Compound	Space group	Case	Method	Remark	Result
InGaZnO4	P2/m	Ga on Zn's site next to a vacancy of O, an ordered alloy	r²SCAN	-	trap level E_t − E_v (3+/+) 1.16 eV
Ag2In2SeS3	C2	F on S's site, site 2b at 0 0.25 0.5	r2SCAN+rVV10 with HSE06 band edges	further charges may be stable	trap level E_t − E_v (+/−) 1.26 eV; trap depth E_c − E_t (+/−) 0.09 eV
Sr3SbBO3	P63/mmc	Te on Sb's site	r2SCAN with HSE06 band edges	-	trap level E_t − E_v (+/0) 2.65 eV; trap depth E_c − E_t (+/0) 0.28 eV
cubic Sc2O3	Ia-3	N on O's site next to a vacancy of Sc	HSE06	-	trap level E_t − E_v (0/3−) 3.18 eV; trap depth E_c − E_t (0/3−) 2.52 eV; trap level E_t − E_v (3−/4−) 3.80 eV; trap depth E_c − E_t (3−/4−) 1.90 eV